Simulation summary

reaction 2 MoOCl4(g) + 3/2 Si2H6(g) → Mo(s) + MoO2Cl2(g) + 3 SiCl2(g) + 9/2 H2(g)
functional: ωB97M(2) with measured sublimation enthalpies
remark: the same calculation in ωB97M-V missed its lab check
reaction enthalpy at 298 K: -1.01 eV

reaction Ru(PhEt)(chd)(g) + 28 H2O(g) → Ru(s) + 14 CO2(g) + 37 H2(g), PhEt: ethylbenzene, chd: 1,3-cyclohexadiene
functional: ωB97M-V with measured sublimation enthalpies
remark: this method missed its lab check
reaction enthalpy at 298 K: 11.47 eV